Computed values

Q: What does PBEsol on HSE06 geometries give for W_{Hf} in o-hafnia (Pca2₁) (charge 0, spin 1, about C1 symmetry, nucleus: Hf with 7 O at 2.04 to 2.25 Å, 3.51 Å from the atom with the most spin) (remark: hardly checked against measurements for such a metal; the electron may be partly the host's own; the isotropic part lacks core polarization)?
A: The A_iso(¹⁷⁷Hf) is 6.12 MHz and the ¹⁷⁷Hf anisotropic hyperfine parameter b (A∥ = a + 2b) is 0.39 MHz.